Computed values

## CsNiCl3-type caesium cadmium bromide, indium on the cadmium site
HSE results
transition level above valence band (+1/-1): 2.73 eV
transition level below conduction band (+1/-1): 1.39 eV

## Pb2ZrTiO6 (space group R3m), Pb vacancy, site 3a at 0 0 0
r²SCAN with HSE06 band edges results
remark: further charges may be stable
transition level above valence band (+2/-2): 0.44 eV
transition level below conduction band (+2/-2): 3.44 eV

## Hf2N2Se (space group P63/mmc, no. 194), sulfur on the nitrogen site
HSE results
transition level above valence band (+1/0): 1.46 eV
transition level below conduction band (+1/0): 0.01 eV

## AgMg2GaTe4 (space group I-42m), Te vacancy
r²SCAN+rVV10 with HSE06 band edges results
transition level above valence band (+2/0): 0.70 eV
transition level below conduction band (+2/0): 1.48 eV